When thallium fluoroberyllate (space group Pnma) is calculated with HSE06, the theoretical electronic band gap is 5.42 eV. When lead(II) sulfate (space group Pnma) is calculated with HSE06, the theoretical electronic band gap is 5.81 eV. When Cu2HgO8Ra2Tl2 (space group I4mm) is calculated with HSE06, the theoretical electronic band gap is 1.28 eV. When SrMgAgIn2 (space group Imm2) is calculated with r2SCAN, the theoretical electronic band gap is 0.00 eV.